Computed values

formula  case  functional  bond distance R(Cr–F) [angstrom]  shortest chromium–water bond length [angstrom]  longest Cr–OH2 bond length [angstrom]
[CrF(H2O)5]⁺(aq)  octahedral geometry, quintet state  B3LYP-D4/C-PCM with no outer waters  1.914  2.113  2.483